According to r2SCAN, the V_Cu⁰ defect (6-fold site) in Cu2 P3 Zr2 (space group P-1) (28-atom cell) has a mean outward relaxation of the nearest neighbours around the defect of -0.049 Å and a maximum host-atom displacement Δr_max of 0.101 Å.

According to r2SCAN, the Sn_Nb⁰ defect in Nb1 Ni2 Sn1 (space group Fm-3m) (32-atom cell) has a mean outward relaxation of the nearest neighbours around the defect of 0.000 Å and a maximum host-atom displacement Δr_max of 0.058 Å.

According to r2SCAN, the V_Rh⁰ defect in La1 Rh1 Si3 (space group I4mm) (25-atom cell) has a mean outward relaxation of the nearest neighbours around the defect of -0.023 Å and a maximum host-atom displacement Δr_max of 0.294 Å.

At the r2SCAN level, a neutral P vacancy (site 2 of 5) in In3Ga5P8 (space group Amm2) (32-atom cell) shows a mean outward relaxation of the nearest neighbours around the defect of -0.126 Å and a maximum host-atom displacement Δr_max of 0.539 Å.

According to r2SCAN, the V_Rb⁰ defect (4-fold site) in ordered Rb2Se0.5Te0.5 (space group R-3m) (24-atom cell) has a mean outward relaxation of the nearest neighbours around the defect of 0.098 Å and a maximum host-atom displacement Δr_max of 0.211 Å.

At the r2SCAN level, a neutral Ti vacancy (next to 4 Rh and 10 Ti) in Ti2Rh (space group Cmcm) (36-atom cell) shows a mean outward relaxation of the nearest neighbours around the defect of -0.033 Å and a maximum host-atom displacement Δr_max of 0.147 Å.

According to r2SCAN, the Mn_Al⁰ defect (11-fold site) in Al4 Mn1 Pt2 (space group R-3m) (28-atom cell) has a mean outward relaxation of the nearest neighbours around the defect of 0.006 Å and a maximum host-atom displacement Δr_max of 0.082 Å.

At the r2SCAN level, the V_Zr⁰ defect in As1 Rh1 Zr1 (space group P31m) (27-atom cell) shows a mean outward relaxation of the nearest neighbours around the defect of 0.001 Å and a maximum host-atom displacement Δr_max of 0.494 Å.

At the r2SCAN level, the Ag_Y⁰ defect in Ag1 Ge2 Y2 (space group P4/mbm) (30-atom cell) shows a mean outward relaxation of the nearest neighbours around the defect of 0.001 Å and a maximum host-atom displacement Δr_max of 0.122 Å.

According to PBEsol, the S_Se⁰ defect in ordered InGaS1.5Se1.5 (space group R3) (40-atom cell) has a mean outward relaxation of the nearest neighbours around the defect of -0.077 Å and a maximum host-atom displacement Δr_max of 0.183 Å.

According to r2SCAN, a neutral Y-on-Mn antisite in YMn2B2 (space group I4/mmm) (25-atom simulation cell) has a mean outward relaxation of the nearest neighbours around the defect of 0.327 Å and a maximum host-atom displacement Δr_max of 0.332 Å.

At the r2SCAN level, the Ni_Pt⁰ defect in Fe2 Ni3 Pd1 Pt2 (space group P4mm) (32-atom cell) shows a mean outward relaxation of the nearest neighbours around the defect of -0.042 Å and a maximum host-atom displacement Δr_max of 0.061 Å.

At the r2SCAN level, the V_P⁰ defect (site 2 of 3) in As2 Ga6 P3 Sb1 (space group Pm) (24-atom cell) shows a mean outward relaxation of the nearest neighbours around the defect of -0.227 Å and a maximum host-atom displacement Δr_max of 1.057 Å.

According to r2SCAN, the V_P⁰ defect in Ba1 P2 Pd8 (space group C2/m) (33-atom cell) has a mean outward relaxation of the nearest neighbours around the defect of -0.016 Å and a maximum host-atom displacement Δr_max of 0.242 Å.

According to r2SCAN, the V_In⁰ defect in Ag3 Cu1 In8 (space group P422) (24-atom cell) has a mean outward relaxation of the nearest neighbours around the defect of -0.039 Å and a maximum host-atom displacement Δr_max of 0.271 Å.

According to r2SCAN, the Mn_W⁰ defect in Cr1 Mn4 W1 (space group F-43m) (24-atom cell) (remark: doubtful) has a mean outward relaxation of the nearest neighbours around the defect of -0.013 Å and a maximum host-atom displacement Δr_max of 0.040 Å.

According to PBEsol, the V_Ga⁰ defect (next to 8 Ga, 2 Sr and 2 Zn) in Ga9 Sr1 Zn3 (space group P-1) (26-atom cell) has a mean outward relaxation of the nearest neighbours around the defect of -0.072 Å and a maximum host-atom displacement Δr_max of 0.157 Å.

At the r2SCAN level, the Pd_Ca⁰ defect in Ca1 Ge1 Pd2 Si1 (space group P4/nmm) (30-atom cell) shows a mean outward relaxation of the nearest neighbours around the defect of -0.028 Å and a maximum host-atom displacement Δr_max of 0.281 Å.

At the r2SCAN level, a neutral Cu vacancy (4-fold site) in NaCu4S4 (space group P-3m1) (36-atom cell) shows a mean outward relaxation of the nearest neighbours around the defect of 0.039 Å and a maximum host-atom displacement Δr_max of 0.065 Å.

At the r2SCAN level, the V_Al⁰ defect (14-fold site) in Al5 Ni4 Ru1 (space group P4/m) (30-atom cell) shows a mean outward relaxation of the nearest neighbours around the defect of -0.024 Å and a maximum host-atom displacement Δr_max of 0.042 Å.

At the r2SCAN level, the V_Ca⁰ defect (11-fold site) in Al1 Ca4 Ga2 (space group R-3m) (28-atom cell) shows a mean outward relaxation of the nearest neighbours around the defect of -0.294 Å and a maximum host-atom displacement Δr_max of 2.168 Å.

According to r2SCAN, the V_Sc⁰ defect in Ba3 O9 Sc2 W1 (space group P-3m1) (30-atom cell) has a mean outward relaxation of the nearest neighbours around the defect of 0.146 Å and a maximum host-atom displacement Δr_max of 0.356 Å.

At the r2SCAN level, the V_Zn⁰ defect (next to 2 S and 2 Te) in ordered Cd0.6Zn0.4S0.8Te0.2 (space group Imm2) (30-atom cell) shows a mean outward relaxation of the nearest neighbours around the defect of -0.244 Å and a maximum host-atom displacement Δr_max of 0.688 Å.

According to r2SCAN, the V_Al⁰ defect in Al1 N4 Sc2 Y1 (space group Cmmm) (32-atom cell) has a mean outward relaxation of the nearest neighbours around the defect of 0.221 Å and a maximum host-atom displacement Δr_max of 0.292 Å.